Calculated properties

| Compound | Symmetry | Case | Method | Remark | Net spin moment of the cell [μB] | Largest spin moment on one atom [μB] |
|---|---|---|---|---|---|---|
| YSeF | P-6m2 | Zr substituting for Y, 1 in 8 | GGA-PBEsol | doubtful | 0.332 | 0.112 |
| WMoS2Se2 | Pmm2 | neutral Mo-on-Se antisite defect (next to 2 Mo and 1 W), 24-atom simulation cell | r²SCAN | - | 1.98 | 1.790 |
| Ba4GeBr4 | C2/m | neutral Ba vacancy (next to 5 Br and 1 Ge), 27-atom simulation cell | TM | doubtful: the moment doesn't fit the electron count, so bands are partly filled on this k-mesh | 1 | 0.300 |
| antiperovskite rubidium auride oxide | - | N on the O site, 1 out of 7 | r²SCAN | - | 1 | 1.060 |